| formula | system | method | remark | QTAIM charge on the reacting O atom at the transition state [e] | QTAIM charge on the reacting Sn atom at the transition state [e] | QTAIM charge on the reacting Cl atom at the transition state [e] | QTAIM charge on the reacting N atom at the transition state [e] |
|---|---|---|---|---|---|---|---|
| α-cristobalite SiO2(101) with 4.9 single silanols per nm² | reaction O-SnCl3* + NH3 → O-SnCl2(NH2)* + HCl (co-reactant's ligand exchange; following O-H* + SnCl4 → O-SnCl3* + HCl; the grafted Sn is bonded to one O of the surface), 1.63 nm² cell | r²SCAN+rVV10 | charges from the smooth valence density | -1.47 | 2.17 | -0.53 | -1.37 |